r²SCAN predicts that Ga₂HgSe₃ [P2₁/m, no. 11] has a shear modulus of 6 GPa and a Young's modulus of 14 GPa.

DD-r²SCANH with spin-orbit coupling gives Nb₂CaO₄ [Pbcm, no. 57] an excess of the least direct gap over the band gap by DD-r2SCANH of 0.23 eV.

r²SCAN predicts that SnZnCu₂Se₂S₂ [Fmm2, no. 42] has a shear modulus of 29 GPa and a Young's modulus of 77 GPa.

r²SCAN predicts that ZnPd₅Se [P4/mmm, no. 123] has a bulk modulus of 152 GPa.

HSE predicts that NdSCl [P2₁/c, no. 14] (remark: 4f levels left out) has a calculated least direct gap of 3.72 eV and a calculated band gap with spin-orbit coupling of 3.62 eV.

AMSET without the carriers' screening of phonons (r²SCAN's bands fitted to HSE06's, with spin-orbit coupling) predicts that CdCu₂SiSe₃S [Cm, no. 8] has a mobility of electrons at 600 K by AMSET of 151 cm²/(V s), a peak power factor with electrons at 600 K by AMSET of 5.6 μW/(cm K²), a Seebeck coefficient with 10¹⁹ electrons per cm³ at 600 K by AMSET of -174 μV/K, a peak figure of merit with electrons at 600 K for an assumed lattice of 0.27, a mobility of electrons at 600 K by AMSET along the second-best axis of 155 cm²/(V s) and a rate at which polar phonons scatter electrons in the pure crystal at 600 K of 60.4 per ps.

PBE0 gives S12A7 [P1, no. 1] a calculated band gap of 4.82 eV.

r²SCAN+rVV10 predicts that Al₂Mo₃GeSi₃ [I4mm, no. 107] has a volume of 14.2 Å³/atom.

r²SCAN+rVV10 predicts that AlBa₂LiGe₂ [Ibam, no. 72] has a volume of 26.6 Å³/atom.

HSE gives InSe₃ [P2/c, no. 13] an energy of formation of -0.34 eV/atom.

Boltzmann equation in PET-MAD, on a structure that the potential relaxed and DFT didn't gives trirutile-type magnesium tantalate (temperature: 300) a share of the lattice thermal conductivity that is tunnelling between modes at 300 K by the Boltzmann equation in a learned potential of 16.97 %, a share of the heat-carrying phonons' scattering that is by four-phonon collisions at 300 K by the Boltzmann equation in a learned potential of 12.7 %, a free path beyond which half of the heat is carried at 300 K by the Boltzmann equation in a learned potential of 7.8 nm, a lattice thermal conductivity along a at 300 K by the Boltzmann equation in a learned potential of 3.73 W/(m K), a lattice thermal conductivity along b at 300 K by the Boltzmann equation in a learned potential of 3.73 W/(m K) and a lattice thermal conductivity along c at 300 K by the Boltzmann equation in a learned potential of 3.96 W/(m K).

r²SCAN predicts that the (101̄3) GaCu₂Sc₃ surface [P3̄m1, no. 164] has a work function of 3.51 eV.

r²SCAN+rVV10, from the Fermi surface gives Mg3Ag2 [I4/mmm] a mean plasma frequency of 7.70 eV.

r²SCAN predicts that the (100) potassium plumbate surface [Cmc2₁, no. 36] has an ionization energy of 3.93 eV.

r²SCAN+rVV10 gives the (10-11) surface of CaZn2As2 [P-3m1] a surface energy of 0.62 J/m2.

r²SCAN predicts that NpIrSn [Amm2] has a net moment of 0.00 μB/atom.

r²SCAN, from the Fermi surface gives Rh2TiGe [I4/mmm] a mean plasma frequency of 2.93 eV.

r²SCAN predicts that Tl₂Te₃O₇ [P1̄, no. 2] has a bulk modulus of 24 GPa.

isotropic Eliashberg theory in r²SCAN gives Ru₂B₃ [P6₃/mmc, no. 194] a superconducting temperature by isotropic Eliashberg theory in r2SCAN, with any correction for spin-orbit coupling of 0.0 K.

r²SCAN predicts that the (001) Ce₂Sb surface [I4/mmm, no. 139] has a surface energy of 0.78 J/m2.

r²SCAN predicts that Al₇Cr [Cmmm, no. 65] has a largest atomic moment of 3.06 μB, a magnetisation of 0.00 T, a size of the spin polarisation at Fermi level of 0.00 % and a lead of parallel spins over the best other order of -119 meV per magnetic atom.

As measured, BiFeO3 (R3c) has a refractive index of 2.6 (film, at 635 nm, transmission). PBEsol+DMFT at 600 K with no U on the anions, paramagnetic, at long wavelengths predicts that R-phase BFO has a long-wave refractive index by DMFT of 2.49.

r²SCAN+rVV10 gives SnLiAs [P6₃mc, no. 186] an energy of formation of -0.31 eV/atom.

r²SCAN predicts that Hf3Co4Zn [R-3m] has a shear modulus of 79 GPa and a Young's modulus of 204 GPa.